Calculated properties

Calculations on the (10-12) surface of SrGaSn (space group P63/mmc) with r2SCAN yield a surface energy of 0.8 J m⁻².